Computed values

PBE0 gives the W–Sr complex ($\mathrm{W_{Hf}}$–$\mathrm{Sr_{Hf}}$) in monoclinic HfO$_2$ (P2$_1$/c, monoclinic) (remark: the host may rearrange around Sr_Hf–W_Hf(+2); the host may rearrange around Sr_Hf(0)) a pair binding energy for $\mathrm{Sr_{Hf}}^{×}$ + $\mathrm{W_{Hf}}^{••}$ → ($\mathrm{Sr_{Hf}}$–$\mathrm{W_{Hf}}$)$^{••}$ (energy cost of separating the pair) of 0.43 eV.